First-principles data

1. rhombohedral Ta3Fe5 [R32]: MACE-MPA-0 (machine-learned potential) formation energy -0.03 eV per atom
2. orthorhombic Ru4Co2PtNi [Amm2]: r²SCAN formation energy 0.13 eV per atom
3. hexagonal tungsten digermanide [P6_222]: BEEF-vdW formation energy 0.21 eV per atom
4. monoclinic Ga4Al2P3As3 [Pm]: PBEsol+D3(BJ) (remark: doubtful: it includes the strain energy of another functional's geometry) formation energy -0.36 eV per atom